Simulation summary

formula	symmetry	system	theory	remark	result
diamond cubic Si	Fd-3m	Cu on Si's site, net spin 1 μB at charge 0 and 0 μB at charge -1	DD-r²SCAN	the spin is unsure; a lower electronic state was found; the carrier changes its orbital on the way; from an extrapolated curve; such barriers missed their lab check, and real ones can be far lower	classical h⁺ capture barrier (CCD curve crossing, q_initial = -1) 0.46 eV
m-hafnia	-	oxygen monovacancy paired with lanthanum substituting for hafnium (VO–LaHf), O site, CN = 3 (Hf), d_avg = 2.08 Å, M = 0 μB (q = +1), 1 μB (q = 0)	hybrid DFT (HSE06)	from an extrapolated curve; such barriers missed their lab check, and real ones can be far lower	classical activation energy for electron capture at charge +1, from the CC diagram 0.05 eV